Calculated properties

Within DFT-PBEsol, zirconium molybdenum nitride (Zr₄MoN₅) in R-3m (remark: doubtful) is found to have a density of states within about 0.2 eV of the Fermi level of 0.457 states/eV per atom. GaSbP₂ in P-4m2 (on the lattice of GaAlP2) was studied in PBE+D3(BJ), where its density of states within about 0.2 eV of the Fermi level equals 0.584 states/eV per atom and its mean Fermi velocity equals 6.039 10⁵ m/s.